Calculated properties

Crystal  Method  Remark  Thermochemical threshold energy at 0 K [eV]
MoO₂(OH)⁻ + OH channel of dissociative attachment to MoO₂(OH)₂ in the gas phase  PBE0-D3(BJ)//ωB97X-D3(BJ)  not checked against measurements  2.78
e + SnClBr₃ → Cl + SnBr₃+ + 2e (dissociative ionization, gas phase)  r2SCAN-D4//ωB97X-D3(BJ)  not checked against measurements  11.72